Calculated properties

According to rev-vdW-DF2, Sn3Pb3C4Ge2 in P3m1, #156 has a density of states within about 0.4 eV of the Fermi level of 0.276 states/eV per atom.
At the PBE level, SnSi4C5 in I-4 shows a calculated smallest direct gap of 2.149 eV.
According to PBE, LaAs in P63/mmc, #194 (relaxed from the NiAs structure type) (remark: doubtful) has a density of states within about 0.2 eV of the Fermi level of 0.094 states/eV per atom.
According to vdW-DF-cx, WSeTe in P-6m2, #187 (+2% biaxial strain parallel to (0001)) has a calculated band gap of 0.4 eV.
According to HSE06@PBE, c-HfO2 has a calculated band gap of 5.5 eV. Experiment gives HfO2 (amorphous) a band gap of 5.7 eV (electron energy loss spectroscopy).
At the PBEsol level, Cs4CdNi3F12 in R-3m, #166 (+1.2% biaxial strain parallel to (0001)) (remark: doubtful) shows a mean electron mass of 7.12 m_e.
According to MACE-MPA-0+D3(BJ) (machine-learned potential), gamma-Ge3N4 in Fd-3m, #227 has a volume of 10 Å³/atom.
According to PBE, HfSiC2 in P3m1, #156 ((0001) plane strained biaxially by +3%, remaining dimensions unchanged) has a mean distance to the nearest neighbour of 2.024 Å, a shortest distance from Si to its first shell of neighbours of 1.905 Å and a longest distance from Si to its first shell of neighbours of 2.066 Å.
According to r2SCAN, CrNbO4 in I-4m2, #119 ((001) plane strained biaxially by +3%, remaining dimensions unchanged) has a mean distance to the nearest neighbour of 1.988 Å, a shortest distance from Cr to its first shell of neighbours of 2.013 Å and a longest distance from Cr to its first shell of neighbours of 2.048 Å.
At the HSE03 level, GaB3SbAs3 in R3m (on the lattice of GaB3SbP3) (remark: doubtful: the gap is so narrow that the bands may be crossed or inverted) shows a calculated smallest direct gap of 0.218 eV.
According to PBEsol, HfZrO4 in R-3m, #166 (at 4.5 gigapascals) (remark: without LO-TO splitting) has a top optical phonon of 603 cm-1.
According to PBEsol, LuPd2Si2 in I4/mmm has an energy of formation of -0.9 eV/atom.
At the PET-MAD-S 1.6 (machine-learned potential) level, SrCaSn2O6 in Fm-3m, #225 (at 5 gigapascals) shows a volume of 13 Å³/atom.
According to LDA, a freestanding sheet of TiS2 has a density of states within about 0.2 eV of the Fermi level of 0.184 states/eV per atom.
At the optB88-vdW level, In3AlSb4 in Cm, #8 (Cm chemical order, 38% hetero-pairs) (remark: doubtful: it includes the strain energy of another functional's geometry) shows an energy of formation of -0.1 eV/atom.
According to PBEsol, LaSc2S4Br in P4/mmm has an elastic constant C13 of 36.50 GPa, an elastic constant C33 of 74.99 GPa, an elastic constant C44 of 6.70 GPa, a Poisson's ratio (Hill average) of 0.377, a longitudinal speed of sound in a polycrystal of 4.946 km/s and a transverse speed of sound in a polycrystal of 2.199 km/s.
At the PET-MAD-S 1.6+D3(BJ) (machine-learned potential) level, In3GaSe3S in P3m1 (-3% biaxial strain in the (0001) plane) shows an energy relative to the unstrained cell of 15.68 meV/atom and a mean in-plane stress, positive in tension of -3.258 GPa.
At the PBEsol level, InGaSb2N4 in Pm, #6 shows a density of states within about 0.2 eV of the Fermi level of 0.127 states/eV per atom.
At the HSEsol level, a freestanding sheet of GeSb2Se2Te2 (biaxial strain ε∥ = +3.6%) shows a calculated smallest direct gap of 0.666 eV.
At the GFN1-xTB (tight binding) level, Al4NPAs2 in R3m shows a volume of 19 Å³/atom.
According to PBEsol, Ba2HfNbO6 in P4/mmm, #123 has a volume of 14 Å³/atom.
At the CHGNet 0.3.0 (machine-learned potential) level, La2ScLuO6 in Pm, #6 (-1% axial strain in the [001] direction) shows an energy relative to the unstrained cell of 0.400 meV/atom and a uniaxial stress, positive in tension of -0.906 GPa.
At the MACE-MPA-0 (machine-learned potential) level, Ba2TiNbO6 in P4/mmm, #123 (at 2.5 gigapascals) shows a volume of 14 Å³/atom.
At the SevenNet-0 (machine-learned potential) level, InGa2As3 in P3m1, #156 shows a volume of 26 Å³/atom.
At the r2SCAN level, ScInO3 in R3c (on the lattice of ScBiO3) shows a mean distance to the nearest neighbour of 2.194 Å and a mean distance from the In site to its 6 nearest neighbours of 2.287 Å.
According to PBE, GeSiO4 in Cmmm, #65 has a volume of 9 Å³/atom.
At the SevenNet-l3i5 (machine-learned potential) level, HfTiO4 in I-4m2 (at 10 GPa) shows a volume of 12 Å³/atom.
At the MACE-MPA-0 (machine-learned potential) level, NiSc in Pm-3m, #221 (-1.5% biaxial strain parallel to (001)) shows a lowest optical phonon at the zone centre (negative if imaginary) of 176.2 cm⁻¹.
At the LDA level, a sheet of FeSe (+0.5% biaxial strain in its plane) (remark: doubtful; without LO-TO splitting) shows a top optical phonon of 355 cm-1.
According to r2SCAN, Zr2GeSiO8 in C2/m, #12 has a density of 5.309 g/cm³, a mean distance to the nearest neighbour of 1.870 Å, a lattice constant a of 9.219 Å, a lattice constant b of 6.037 Å, a lattice constant c of 4.623 Å and a β of the conventional cell of 91.42 °.
At the PBE level, cotunnite-type CaH2 in Pnma shows a calculated smallest direct gap of 3.738 eV.
At the GW (G₀W₀@PBE) level, HfSiO4 in Cmmm shows a calculated band gap of 3.9 eV. As measured, HfSiO4 (amorphous) has a band gap of 6.0 eV.